amorphous In-Ga-Zn oxide (In:Ga:Zn = 2:2:1), O atom (bonded to 2 In and 1 Ga; 3.53 Å from the defect) at interstitial H (charge +1; as a hydroxyl; nearest metals Ga at 2.5 Å, Ga at 2.5 Å, In at 2.6 Å, Ga at 2.7 Å and In at 3.1 Å); LAK on r2SCAN geometries (remark: such values missed their lab check; a learned potential made the glass; the sign means little, as η is near 1); electric quadrupole coupling constant C_Q of the O-17 nucleus -4.03 MHz